{"formula": "Sr₂HfPbO₆", "sg": "No. 123", "xc": "GGA-PBEsol", "remark": "doubtful", "hole effective mass mh* harmonically averaged over directions [m_0]": 0.558}
{"formula": "KLiHI", "sg": "No. 99", "case": "biaxial ε∥ = +3%, (100) plane", "xc": "GGA-PBE", "remark": "doubtful", "hole effective mass mh* harmonically averaged over directions [m_0]": 0.709}